1. Ni(dmap)2 adsorbed on Al/Ni-terminated NiAl(110) precovered with 21.9 Ni per nm², 1.64 nm² cell, dmap: 1-dimethylamino-2-propoxide: r2SCAN+rVV10//rev-vdW-DF2 (remark: the same calculation in rev-vdW-DF2 missed its lab check on clean surfaces; may include the slab's own magnetism) adsorption energy (negative values indicate binding) -3.66 eV
2. Ti5Si3 [#193], hydrogen hopping between interstitial positions, no tunneling, in the fastest direction, along [001], under 1 bar of H2, as if the solution stayed dilute and no compound formed: RPBE + harmonic transition-state theory on rescaled r2SCAN geometries and vibrations (remark: not checked against measurements) common logarithm of the permeability coefficient in atoms per metre per second at 800 °C 18.7
3. Co [Fm-3m], Br trapped at a vacancy, ferromagnetic, Br next to 12 Co: RPBE (remark: not checked against measurements; the small cell strains the interstitial, raising its energy) Eb of interstitial Br to the vacancy (no ZPE, Eb > 0 for attraction) 4.69 eV, Eb of interstitial Br to the vacancy (with ZPE, Eb > 0 for attraction) 4.72 eV
4. gas-phase dissociation Fe(C2Me2)(CO)4 → Fe(C2Me2)(CO)3 + CO, C2Me2: 2-butyne: r2SCAN-D4//ωB97X-D3(BJ) (remark: not checked against measurements) BDE(0 K) 0.83 eV
5. wurtzite GaN with 4.17% Sr and 4.17% Ge on the cation sublattice, stress-free, one quasi-random Ga44Sr2Ge2N48 cell, uniform polarization reversal through the layered hexagonal structure: DFT-LDA (remark: the same calculation in r2SCAN+rVV10 missed its lab check; real films switch at far lower fields) Ec (intrinsic, max. path slope, forward) 42.4 MV/cm, backward-switching intrinsic Ec, from the steepest gradient of the energy–polarization path 42.9 MV/cm
6. Ni at the Rh/TaN coincidence phase boundary, (111) plane of Rh against the N-terminated (0001) plane of WC-type TaN, one solute atom per 1.00 nm², matched at 16:13 surface cells, rotated by 13.9°, TaN strained by 1.5% and 1.5%: RPBE (remark: the same calculation in r2SCAN missed its lab check; an idealized interface, with no sites tried inside the TaN; the fracture surfaces are metastable) solute-induced change in the work of separation per solute atom in the Rice-Wang model, solute on the TaN side after fracture (negative = embrittling) 0.38 eV
7. amorphous mixed oxide of indium, gallium and zinc in the atomic proportions 1:4:1, O atom (bonded to 1 In and 2 Ga; 2.68 Å from the defect) at interstitial H (charge -1; as a hydroxyl; nearest metals Ga at 2.4 Å, Ga at 2.5 Å, In at 2.5 Å, Ga at 3.3 Å and Ga at 3.5 Å): r2SCAN meta-GGA (remark: such values missed their lab check; a learned potential made the glass; the structure isn't a minimum in HSE06; metals trap two of the electrons, and in HSE06 such forms are almost never as stable as charge +1; includes a lasting rearrangement of the glass) C_Q(¹⁷O) 5.33 MHz, electric-field-gradient (EFG) asymmetry η 0.48
8. ZnS (wurtzite), Mg content 50% of cation sites, stress-free, one quasi-random Zn24Mg24S48 cell: r2SCAN+rVV10 average Born effective charge of Zn perpendicular to the c axis 1.91 e, mean Z*zz of Zn (z ∥ c) 1.98 e, average Born effective charge of Mg perpendicular to the c axis 1.92 e, mean Z*zz of Mg (z ∥ c) 2.00 e, average Born effective charge of S perpendicular to the c axis -1.91 e, mean Z*zz of S (z ∥ c) -1.99 e
9. bare β-Si3N4(0001), F atom (in C2F3; bonded to C; F-C 1.37 Å; one of 2 alike) of reacted hexafluorobutadiene (split into C2F3 (on N and Si), C2F2 (on N and Si) and F (on Si)), coverage 0.67 per nm²: PBEsol ΔSCF on r2SCAN+rVV10 geometries (remark: its lab check passed, but had no case like this; the surface is metastable, as it has a lower form; other products may be lower; less sure, as electrons probably drifted into a level that the hole pulls down) F 1s BE (vs. E_vac of the adsorbate-free surface, one-point calibration to experiment) 692.12 eV
10. dissociation step *IrO(CH2CHCHCH2) → *IrO + *CH2CHCHCH2 on the (100) facet of Ir: harmonic transition-state theory on rev-vdW-DF2 (remark: this method missed its lab check on barriers; the surface itself rearranges; only an estimate, as no saddle converged) log10 of the forward rate constant in s⁻¹ at 200 °C 0.8, log10 of the forward rate constant in s⁻¹ at 300 °C 2.8, log10 of the forward rate constant in s⁻¹ at 400 °C 4.2, log10 of the reverse rate constant in s⁻¹ at 300 °C, per site at unit coverages -6.9
11. substitutional Zr at the Al site of the Σ5 (310)[001] symmetric tilt grain boundary in CsCl-type RhAl, one solute atom per 0.84 nm²: DFT (PBEsol) (remark: not checked against measurements) Rice-Wang strengthening energy per solute atom (positive = strengthening, negative = embrittling), solute left at its as-cleaved site 0.20 eV
12. Si2CN4 [Aea2], La on Si's site: r2SCAN meta-GGA (remark: this charge state isn't settled) minimum La–N interatomic distance in charge state -3 2.20 Å, off-center displacement of La (charge state -3) 1.09 Å
13. heavily Sb-doped diamond (Fd-3m, doping concentration 1.4 × 10²¹ cm⁻³, 0.781% of C lattice sites), periodic array of neutral dopants, at the undoped r2SCAN lattice: r2SCAN meta-GGA (remark: not checked against measurements) change in the Fermi level's height above the CBM on including SOC (rigid bands of the undoped host filled with as many electrons) 0.000 eV
14. (101)-oriented alpha-cristobalite SiO2 with a silanol number of 4.9 OH/nm2 (all single silanols), reaction O-B(OMe)2* + H2O → O-B(OH)(OMe)* + MeOH (co-reactant's ligand exchange; following O-H* + B(OMe)3 → O-B(OMe)2* + MeOH; the grafted B is bonded to one O of the surface), 1.63 nm² cell: HSE06-D3(BJ)//r2SCAN+rVV10 with a CCSD(T) cluster correction (remark: r2SCAN+rVV10 missed its lab check on barriers; a higher saddle may lie on the way) intrinsic activation energy (adsorbed state to transition state) 1.02 eV, relative energy of the TS (separated reactants = 0) 0.28 eV, back-reaction barrier from the surface-bound products 0.68 eV, overall barrier for reaction and desorption, taken as the largest uphill energy difference from any earlier to any later state 1.09 eV
15. the reaction SiH2Cl2* → SiHCl2* + H* on Ni-terminated δ-Ni2Si(100) (axes b < a < c) precovered with 2.9 CH2CHCH2 per nm², 1.05 nm² cell: harmonic transition-state theory on rev-vdW-DF2 (remark: this method missed its lab check on clean surfaces' barriers; the layer rearranges into a higher form than its reference, and a lower one may exist) log10 of the forward rate constant in s⁻¹ at 200 °C 12.9, log10 of the forward rate constant in s⁻¹ at 300 °C 12.9, log10 of the forward rate constant in s⁻¹ at 400 °C 12.9, log10 of the reverse rate constant in s⁻¹ at 300 °C, per site at unit coverages 12.1, decadic logarithm of the reactive sticking coefficient at 300 °C in the absence of blocking by the layer 0.0
16. bare In0.5Ga0.5As(110), surface Ga atom (bonded to 3 As, and to Cl of the adsorbate; 0.4 Å below the adsorbate-free surface's top heavy atom) beside reacted Si2Cl6 (split into Cl5Si2 (on As) and Cl (on Ga)), coverage 0.69 per nm²: PBEsol ΔSCF on r2SCAN+rVV10 geometries (remark: its lab check passed, but had no case like this; the alloy is an ordered stand-in; its calibration, in a metal, may not carry over; other products may be lower) Ga 2p3/2 BE (vs. E_vac of the adsorbate-free surface, one-point calibration to experiment) 1121.73 eV